ordered Mg₀.₅Zn₀.₅S₀.₂₅Te₀.₇₅ in #25
functional: PET-MAD-S 1.6 (machine-learned potential)
E_f: -0.92 eV per atom

K₂ReI₄Cl₂ in #139
functional: AM05
remark: doubtful: it includes the strain energy of another functional's geometry
E_f: -0.83 eV per atom

Sn₃CGe₂ in #156
functional: DFT-PBE
remark: doubtful: it includes the strain energy of another functional's geometry
E_f: 0.49 eV per atom

In4Ga4As4BiSb3 in R3m
functional: DFT-PBEsol
E_f: -0.13 eV per atom

SnSi₂Ge₃ in #44
functional: DFT-PBE
E_f: 0.07 eV per atom

TaRuNiAl in P4mm
functional: DFT-PBEsol
remark: doubtful: it includes the strain energy of another functional's geometry
E_f: -0.44 eV per atom

β-gallium selenide in #194, nanosheet, 1 ML
functional: PBEsol+D3(BJ)
E_f: -0.43 eV per atom

Al₅InAs₆ in #8
functional: PET-OMAD-S (machine-learned potential)
E_f: -0.39 eV per atom